Computed values

DFT-r2SCAN gives Li<sub>6</sub>PdV<sub>2</sub>F<sub>18</sub> in #5 a magnetic moment of 0.07 μB per atom.

DFT-r2SCAN predicts that L12 AlFe<sub>3</sub> in #221 has a magnetic moment of 1.80 μB per atom. When AlFe3 (Fm-3m) is measured, the saturation moment per atom is 1.3 μB.

PBE+U predicts that SrInCoO4 in P-6 has a magnetic moment of 0.19 μB per atom.

DFT-PBEsol predicts that NdMn<sub>2</sub>Si<sub>2</sub> in #139 (ε_[001] = -1%, uniaxial) has a magnetic moment of 1.30 μB per atom. In experiments on unstrained NdMn2Si2 (ThCr2Si2 type, I4/mmm), the saturation moment per atom is 1.03 μB (powder, 4.2 K, at 20 kOe, Faraday method).

DFT-PBEsol predicts that ZnNiO2 in R-3m (on the lattice of CdNiO2) has a magnetic moment of 0.50 μB per atom.

PBE+U predicts that double perovskite Ba2FeMoO6 in Fm-3m has a magnetic moment of 0.40 μB per atom. When it is measured, the saturation moment per atom is 0.3 μB (double perovskite, polycrystal, high-field value, low temperature, SQUID magnetometry).

PBE+U gives EuPdSn in #62 a magnetic moment of 2.39 μB per atom.

DFT (LDA) predicts that L12 Ni<sub>3</sub>Pt in #221 has a magnetic moment of 0.47 μB per atom. Measurements on it find a saturation moment per atom of 0.415 μB (Cu3Au type, 0 K, ordered state).

PBE+U predicts that a 2D slab of FeCoO<sub>4</sub> has a magnetic moment of 0.83 μB per atom.

DFT-PBEsol predicts that MnCo<sub>7</sub> in #123 ((001) plane strained biaxially by +1.2%) has a magnetic moment of 1.38 μB per atom.

DFT-PBEsol gives Ti<sub>2</sub>VWMn<sub>4</sub> in #166 a magnetic moment of 0.05 μB per atom.

LAK gives VWO<sub>4</sub> in #65 (external pressure of 5 GPa) a magnetic moment of 0.36 μB per atom.